formula & symmetry & case & theory & remark & result \\
\hline
CoIrAl$_2$O$_8$ & #71 & - & MACE-MPA-0 (machine-learned potential) & - & Voigt–Reuss–Hill shear modulus 72.13 GPa; Young's modulus (Voigt–Reuss–Hill average) 186.6 GPa; maximum phonon frequency at Γ (simulation cell) 731.0 cm-1; mixing energy relative to IrAlO$_4$ and CoAlO$_4$ in the Cmmm structure -51.27 meV per atom; Poisson's ratio from the Hill-averaged bulk and shear moduli 0.293; longitudinal sound velocity v$_l$ (polycrystalline) 6.344 km/s \\
AuCu2Ag & P4/mmm & - & DFT (PBEsol) & - & atomic volume 14.1 Å^3/atom \\
Pd$_2$Au$_6$Al & - & (100) surface slab, about 14 Å thick (on the ordered crystal's own axes), with Cu for the outermost Au & AM05 & - & average DOS within approximately ±0.2 eV of the Fermi level 0.328 states/eV per atom \\
V5Al & Cmmm & (100) surface, 8.6 Å film & HSE12s & - & electron work function 5.06 eV \\
Ga3Al3SbP2As3 & Cm & - & vdW-DF2 & - & atomic volume 25.2 Å^3/atom \\
Sc$_3$FeC$_3$ & #63 & Mo$_{\mathrm{Fe}}$ center, 1 in 4 & PET-OMat-S (machine-learned potential) & - & energy of substitution 0.09 eV \\
NbZrTi$_2$As$_2$ & #63 & - & OFR2 & - & calculated band gap 0.00 eV \\
Pt$_2$S$_3$ & #12 & P$_{\mathrm{S}}$ center (site 3 of 3), 1 in 18 & GAM & - & average DOS within approximately ±0.4 eV of the Fermi level 0.232 states/eV per atom \\
La$_2$Rh$_4$ZnGa$_3$ & #115 & Li$_{\mathrm{Zn}}$ center, 1 in 4 & PET-OMat-S (machine-learned potential) & - & energy of substitution 0.35 eV \\
NiFe$_2$Se$_4$ (001) surface & #12 & 5.2 Å film & DFT (PBEsol) & - & surface energy γ 0.72 J/m2 \\
ScHfN$_2$ & #166 & Hf$_{\mathrm{Sc}}$ (q = 0) center, 28-atom cell & hybrid DFT (HSE06) & doubtful & average DOS within approximately ±0.4 eV of the Fermi level 0.181 states/eV per atom \\
Y$_2$CoNiSn & #6 & - & DFT (r2SCAN) & - & atomic volume 20.1 Å^3/atom \\
Mo3Ge4Si2 & C2/m & Ga substituting for Ge (next to 3 Ge, 5 Mo and 2 Si), 1 in 12 & DFT (r2SCAN) & - & average DOS within approximately ±0.4 eV of the Fermi level 0.226 states/eV per atom \\
La5Ga4Al & P4/mmm & (101) surface, 14.6 Å film & optB88-vdW & doubtful: it includes the strain energy of another functional's geometry & surface energy γ 1.19 J/m2 \\
BaPd$_3$O$_4$ & #223 & - & MACE-MPA-0 (machine-learned potential) & - & Poisson's ratio from the Hill-averaged bulk and shear moduli 0.298; longitudinal sound velocity v$_l$ (polycrystalline) 5.364 km/s; polycrystalline shear wave velocity 2.875 km/s; elastic Debye temperature θ$_D$ 400.1 K \\
SrCuSF & #129 & P$_{\mathrm{S}}$ center, 1 in 8 & DSH & - & calculated highest occupied to lowest unoccupied eigenvalue gap 0.000 eV; largest single-site spin moment (m$_{max}$) 0.239 Bohr magnetons \\
Mg$_2$Ir$_2$Si & #12 & Ag$_{\mathrm{Ir}}$ center, 1 in 12 & hybrid DFT (HSE06) & - & average DOS within approximately ±0.4 eV of the Fermi level 0.262 states/eV per atom \\
ordered ScSe$_{0.5}$S$_{0.5}$ (11$\bar{2}$0) surface & #160 & 7.3 Å film & r²SCAN+rVV10 & - & surface energy γ 1.35 J/m2 \\
Hf4S & P2/c & - & DFT (PBEsol) & - & formation energy from the elements -0.60 eV per atom \\
Mg$_4$La$_2$IrCu & #38 & V$_{\mathrm{Mg}}$ (q = 0) center (next to 2 Cu, 1 Ir, 5 La and 4 Mg), 24-atom cell & DFT (r2SCAN) & - & mean radial shift ⟨Δr⟩ of the defect's first neighbours (negative if inward) -0.007 angstrom; largest atomic shift in the host crystal 0.125 angstrom \\
Zr$_3$PtN & #63 & V$_{\mathrm{Zr}}$ (q = 0) center (15-fold site), 30-atom cell & r²SCAN+SOC & - & average DOS within approximately ±0.4 eV of the Fermi level 0.592 states/eV per atom \\
Y$_2$Hf$_2$N$_3$ (001) surface & #12 & 16.4 Å film & DFT (r2SCAN) & - & average DOS within approximately ±0.2 eV of the Fermi level 0.418 states/eV per atom \\
NiCu$_{11}$Sn$_4$ & #25 & - & DFT (r2SCAN) & - & average DOS within approximately ±0.4 eV of the Fermi level 0.291 states/eV per atom \\
Ba$_2$ZnO$_3$ & #15 & Sb$_{\mathrm{Zn}}$ center, 1 in 4 & AM05 & - & calculated largest spacing between adjacent energy levels near the Fermi level 1.751 eV; calculated highest occupied to lowest unoccupied eigenvalue gap 0.000 eV \\